SevenNet-0 (machine-learned potential) predicts that In<sub>4</sub>CdP<sub>4</sub>Se in R3m, no. 160 (+1.2% shear strain between [1-100] and [11-20]) has a lowest ω<sub>opt</sub>(Γ) (< 0 if imaginary) of 29.61 cm⁻¹.

PET-OMAD-S (machine-learned potential) gives Hf<sub>6</sub>PtAl<sub>2</sub> intermetallic in P-62m, no. 189 a lowest ω<sub>opt</sub>(Γ) (< 0 if imaginary) of 78.93 cm⁻¹.

HSE06+D3 predicts that nitrogen dioxide in Im-3, no. 204 (at 2 GPa) has a lowest ω<sub>opt</sub>(Γ) (< 0 if imaginary) of 71.91 cm⁻¹.

PET-OMat-S (machine-learned potential) predicts that CsRbH2S2 in Pm (+1.5% biaxial strain in the (100) plane) has a lowest ω<sub>opt</sub>(Γ) (< 0 if imaginary) of 35.26 cm⁻¹.